At the r2SCAN level, CdCuW<sub>2</sub>O<sub>8</sub> (P2) (remark: doubtful: it includes the strain energy of another functional's geometry) shows an E<sub>form</sub> of -1.85 eV per atom.
According to PBEsol, Zn6GaAl3O12 (Cm) has an E<sub>form</sub> of -2.03 eV per atom.
At the r2SCAN level, KLaTi2O6 (Pmm2) shows an E<sub>form</sub> of -3.35 eV per atom.
According to PET-OMat-S (machine-learned potential), Ti3W3Al2C4 (P3m1) has an E<sub>form</sub> of -0.52 eV per atom.
At the PBE+U level, PbCr<sub>3</sub>Sn<sub>4</sub>O<sub>12</sub> (Im-3) shows an E<sub>form</sub> of -1.98 eV per atom.
At the PBE level, Cu<sub>2</sub>MnTiS<sub>4</sub> (I-42m) (remark: not the ground state) shows an E<sub>form</sub> of -0.73 eV per atom.
According to PET-OMat-S (machine-learned potential), ReMnAl<sub>2</sub>Ge<sub>2</sub> (P-4m2) has an E<sub>form</sub> of -0.12 eV per atom.
At the PBE level, ZrAgGe (I4/mmm) (remark: doubtful: it includes the strain energy of another functional's geometry) shows an E<sub>form</sub> of -0.47 eV per atom.